DFT-r2SCAN predicts that the Mössbauer hyperfine parameters of 193Ir in Ba$_{6}$IrPt$_{2}$Au (space group R3) has an Ir quadrupole splitting of -0.70 mm/s, an electric field gradient (EFG) V$_{zz}$ at iridium nuclei of -4.51 ×10²¹ V/m² and an electric field gradient asymmetry η at the iridium nucleus of 0.00.
HSE06 with spin–orbit coupling predicts that free holes in Sb$_{2}$O$_{5}$ (space group C2/c) has a S at carrier concentration 1e+18 cm⁻³ and T = 300 K of 697 μV/K, a S at carrier concentration 1e+19 cm⁻³ and T = 300 K of 499 μV/K, a S at carrier concentration 1e+20 cm⁻³ and T = 300 K of 306 μV/K and a S at carrier concentration 1e+21 cm⁻³ and T = 300 K of 148 μV/K.
r²SCAN with HSE06 band edges predicts that a Nd$_{\mathrm{Ba}}$ center in BaSi$_{2}$O$_{5}$ (space group Pnma) (Δμ at the growth limit of lowest defect ΔH$_{f}$) (remark: further charges may be stable) has a formation energy in the +1 charge state with the Fermi level at the valence band maximum of -3.55 eV and a formation energy in the -1 charge state with the Fermi level at the valence band maximum of 9.37 eV.
r²SCAN with spin–orbit coupling predicts that V6MnRu5 (space group Immm) has a magnetocrystalline anisotropy energy per unit volume of 0.021 MJ/m³ and a magnetocrystalline anisotropy energy of 0.0031 meV per magnetic atom.
DD-RSH-CAM predicts that a N$_{\mathrm{S}}$ center in KBi$_{2}$CuS$_{4}$ (space group Cmc2$_{1}$) (4a (0, 0.27, 0.64)) (remark: further charges may be stable) has a transition level ε(0/−) measured from the VBM of 0.97 eV and a transition level ε(0/−) measured down from the CBM of 0.67 eV.
DFT-HSE06 gives a V$_{\mathrm{O}}$ center in BaGa$_{2}$Si$_{2}$O$_{8}$ (space group C2/c) (Wyck. 8f, x/a = 0.25, y/b = 0.12, z/c = 0.0) (remark: further charges may be stable) a transition level ε(2+/0) measured from the VBM of 3.09 eV and a transition level ε(2+/0) measured down from the CBM of 2.91 eV.
DFT-r2SCAN predicts that the Mössbauer hyperfine parameters of 197Au in ScAuGe (space group Pnma) has an Au quadrupole splitting of -0.95 mm/s, an electric field gradient (EFG) V$_{zz}$ at gold nuclei of -8.59 ×10²¹ V/m² and an electric field gradient asymmetry η at the gold nucleus of 0.53.
DFT-r2SCAN predicts that a neutral Vac$_{\mathrm{O}}$ center in zircon-type YVO$_{4}$ (O-rich growth conditions) has a formation energy E$_{f}$ of 5.70 eV.
DFT-r2SCAN predicts that FeRh$_{5}$Pt$_{2}$ (space group I4/mmm) has an electric field gradient (EFG) V$_{zz}$ at platinum nuclei of 2.58 ×10²¹ V/m² and an electric field gradient asymmetry η at the platinum nucleus of 0.00.
DFT-r2SCAN predicts that Ti$_{3}$Fe$_{2}$Sn$_{3}$ (space group P-62m) has an average iron spin moment with its induced spin polarisation included of 1.12 μ_B.
r²SCAN with HSE06 band edges gives a V$_{\mathrm{Y}}$ center in orthorhombic perovskite LaYO$_{3}$ (Δμ at the growth limit of lowest defect ΔH$_{f}$) an energy of defect formation with the Fermi level at the gap centre of -0.18 eV.
DFT-r2SCAN predicts that K2Au(HF2)F4 (space group P-1) has an electric field gradient (EFG) V$_{zz}$ at gold nuclei of -22.6 ×10²¹ V/m² and an electric field gradient asymmetry η at the gold nucleus of 0.18.
HSE06 with a spin-orbit shift gives a GeBi$_{2}$Te$_{4}$/HfSe$_{2}$ van der Waals heterostructure a theoretical energy gap of HfSe$_{2}$ of 1.132 eV and a theoretical energy gap of GeBi$_{2}$Te$_{4}$ of 0.532 eV.
DFT-r2SCAN gives SrSnIrO$_{6}$ (space group P-31c) a magnetic moment of 0.00 Bohr magnetons per atom.
r²SCAN with spin–orbit coupling gives Zr2MnRu5B2 (space group P4/mbm) an orbital moment of Mn for c-axis magnetisation of 0.018 μ_B and a m$_{orb}$(Mn) for M ∥ a of 0.022 μ_B.
r²SCAN with HSE06 band edges gives an O$_{\mathrm{i}}$ center in Na$_{8}$Ga$_{2}$O$_{7}$ (space group P2$_{1}$/c) (Δμ at the growth limit of lowest defect ΔH$_{f}$) a formation energy in the +1 charge state with the Fermi level at the valence band maximum of 0.56 eV.